First-principles data

monoclinic SnMgO<sub>2</sub> (Pm), In<sub>Mg</sub> (site 2 of 3), 1/6 substitution by PBE+D3(BJ) → energy of substitution 3.54 eV
orthorhombic AlGaAsSb (Pmm2), Zn<sub>Ga</sub>, 1/8 substitution by DFT (PBEsol) (remark: doubtful) → energy of substitution 0.44 eV
rhombohedral tetraaluminium tricarbide (R-3m), Ge<sub>Al</sub> (site 1 of 2), 1/16 substitution by DFT (PBEsol) → energy of substitution 2.15 eV
Zn2SSe (R3m), As substituting for S, 1 in 7 by DFT (PBEsol) → energy of substitution 2.40 eV
rhombohedral Ga<sub>3</sub>InP<sub>4</sub> (R3m), Se<sub>P</sub> (site 2 of 4), 1/16 substitution by PET-OMat-S (machine-learned potential) → energy of substitution -0.02 eV
HfTiC2 (P4/mmm), O substituting for C (next to 2 Hf and 4 Ti), 1 in 16 by DFT (PBEsol) → energy of substitution -4.54 eV
rhombohedral GaIn<sub>3</sub>P<sub>4</sub> (R3m), Ge<sub>Ga</sub>, 1/4 substitution by DFT (PBE) → energy of substitution 1.16 eV
orthorhombic Cd<sub>2</sub>Mg<sub>2</sub>STe<sub>3</sub> (Pmm2), In<sub>Cd</sub> (next to 4 Te), 1/8 substitution by DFT (PBEsol) (remark: doubtful) → energy of substitution 0.88 eV
C (Ia-3), B substituting for C, 1 in 32 by MACE-MPA-0+D3(BJ) (machine-learned potential) → energy of substitution 0.73 eV
rhombohedral ZrTiCN (R3m), Ge<sub>C</sub> (next to 3 Ti and 3 Zr), 1/8 substitution by rev-vdW-DF2 (remark: doubtful: it includes the strain energy of another functional's geometry) → energy of substitution 3.53 eV
MgZnGe2O6 (R3), F substituting for O (3-fold site), 1 in 24 by PW91 (remark: doubtful: it includes the strain energy of another functional's geometry) → energy of substitution 0.59 eV
trigonal Mo<sub>2</sub>SSe<sub>2</sub>Te (P3m1), P<sub>Te</sub> (site 2 of 2), 1/6 substitution by PBE+D3(BJ) → energy of substitution 0.14 eV
trigonal Cd<sub>2</sub>SeTe (P3m1), Sb<sub>Se</sub> (site 3 of 3), 1/9 substitution by SevenNet-0 (machine-learned potential) → energy of substitution 1.05 eV
A15 IrTi<sub>3</sub> (Pm-3n), Pt<sub>Ir</sub>, 1/8 substitution by DFT (PBEsol) → energy of substitution -0.35 eV
trigonal Mo<sub>2</sub>W (P-3m1), Zr<sub>W</sub>, 1/9 substitution by SevenNet-0 (machine-learned potential) → energy of substitution 0.10 eV
cuprostibite (dicopper antimonide), Mg<sub>Cu</sub> (12-fold site), 1/16 substitution by DFT (LDA) (remark: doubtful: it includes the strain energy of another functional's geometry) → energy of substitution 0.24 eV
ε-indium(II) selenide (P-6m2), P<sub>Se</sub> (site 2 of 2), 1/16 substitution by PBE+D3(BJ) → energy of substitution 1.53 eV
monoclinic Al<sub>4</sub>N<sub>3</sub>P (Pm), O<sub>N</sub> (site 1 of 3), ε<sub>biaxial</sub> = +1.5%, strain plane (001) in the ordered-cell basis, doping level 1/12 by MACE-MPA-0 (machine-learned potential) → energy of substitution -1.87 eV
tetragonal Al<sub>2</sub>GaIn<sub>3</sub>Sb<sub>6</sub> (P-4m2), Ge<sub>In</sub> (site 1 of 2), 1/6 substitution by DFT (PBE) (remark: doubtful) → energy of substitution 0.77 eV
rhombohedral indium gallium zinc oxide (R3m), H<sub>O</sub> (next to 3 In and 1 Zn), 1/16 substitution by SevenNet-0 (machine-learned potential) → energy of substitution 3.79 eV
rhombohedral InScN<sub>2</sub> (R-3m), Pb<sub>In</sub>, biaxial ε<sub>∥</sub> = -2% in (0001) ({111} in cubic indices), 1/7 substitution by DFT (PBE) (remark: doubtful: it includes the strain energy of another functional's geometry) → energy of substitution 2.72 eV
rhombohedral Au<sub>3</sub>K<sub>3</sub>Sb<sub>2</sub> (R-3m), Cd<sub>Au</sub>, 1/12 substitution by DFT (PBE) (remark: doubtful) → energy of substitution 0.67 eV
tetragonal AuPd (P4/nmm), Ga<sub>Pd</sub>, 1/16 substitution by DFT (PBE) (remark: doubtful) → energy of substitution -1.66 eV
MgSnAs2 (R3m), Ge substituting for As (next to 3 Mg and 1 Sn), 1 in 14 by PBE+D3(BJ) (remark: doubtful: it includes the strain energy of another functional's geometry) → energy of substitution 1.71 eV